DFT results

[r2SCAN] HfTiZn4Al2 [P-6m2]: D_calc = 7.022 g/cm^3, nearest-neighbor distance averaged over all atoms = 2.590 Å, a-axis lattice constant = 4.196 Å, unit-cell edge length c = 8.405 Å, mean Zn-site bond distance (CN = 11) = 2.730 Å
[PBEsol] MoAu2Ag [No. 123]: D_calc = 15.24 g/cm^3, nearest-neighbor distance averaged over all atoms = 2.793 Å, a-axis lattice constant = 2.793 Å, unit-cell edge length c = 8.346 Å, mean Au-site bond distance (CN = 12) = 2.847 Å
[PBEsol] Hf2VCN2 [No. 44] (remark: not the ground state; doubtful): D_calc = 11.49 g/cm^3, nearest-neighbor distance averaged over all atoms = 2.157 Å, a-axis lattice constant = 3.122 Å, b lattice parameter = 4.437 Å, unit-cell edge length c = 9.347 Å, mean V-site bond distance (CN = 6) = 2.190 Å
[r2SCAN] BeHg2Te3 [No. 156]: D_calc = 7.067 g/cm^3, nearest-neighbor distance averaged over all atoms = 2.640 Å, a-axis lattice constant = 4.424 Å, unit-cell edge length c = 10.99 Å, mean Hg-site bond distance (CN = 4) = 2.801 Å
[HSE06] BSiSbN4 [No. 146]: D_calc = 3.553 g/cm^3, nearest-neighbor distance averaged over all atoms = 1.552 Å, a-axis lattice constant = 4.837 Å, unit-cell edge length c = 15.00 Å, mean Sb-site bond distance (CN = 4) = 1.950 Å
[r2SCAN] YAgTe2 [No. 12]: D_calc = 6.493 g/cm^3, nearest-neighbor distance averaged over all atoms = 3.055 Å, a-axis lattice constant = 7.545 Å, b lattice parameter = 4.357 Å, unit-cell edge length c = 7.032 Å, β angle of the conventional unit cell = 90.07 ° [observed: YAgTe2 (trigonal, CuScS2 type, P3m1): density 6.6 g/cm³ (X-ray)]
[PBEsol] InCl [P63/mmc]: D_calc = 3.279 g/cm^3, nearest-neighbor distance averaged over all atoms = 3.064 Å, a-axis lattice constant = 5.308 Å, unit-cell edge length c = 6.239 Å, mean In-site bond distance (CN = 4) = 3.078 Å [observed: InCl (β (yellow, cubic), P213): density 4.24 g/cm³]
[HSE06] ordered GaP0.5Sb0.5 [No. 122]: D_calc = 5.003 g/cm^3, nearest-neighbor distance averaged over all atoms = 2.451 Å, a-axis lattice constant = 5.805 Å, unit-cell edge length c = 11.51 Å, mean Ga–neighbor distance (4 nearest neighbors) = 2.513 Å
[r2SCAN] CaLaZr2O6 [R32]: D_calc = 5.566 g/cm^3, nearest-neighbor distance averaged over all atoms = 2.166 Å, a-axis lattice constant = 5.842 Å, unit-cell edge length c = 13.85 Å, mean Zr-site bond distance (CN = 6) = 2.115 Å
[r2SCAN] Li3As [No. 225]: D_calc = 2.832 g/cm^3 [observed: Li3As (Na3As type, P63/mmc): density 2.42 g/cm³]
[r2SCAN] Mn2CoAl [No. 216], +1% uniaxial strain along [001]: D_calc = 6.306 g/cm^3, nearest-neighbor distance averaged over all atoms = 2.558 Å, shortest Al nearest-neighbour distance = 2.558 Å, distance from aluminum to the furthest atom in its first coordination sphere = 2.558 Å, avg. transverse strain ε_T = -0.454 %
[r2SCAN] CGe [Pmm2]: D_calc = 5.732 g/cm^3, nearest-neighbor distance averaged over all atoms = 1.937 Å, a-axis lattice constant = 3.229 Å, b lattice parameter = 3.238 Å, unit-cell edge length c = 9.383 Å, mean C-site bond distance (CN = 4) = 1.940 Å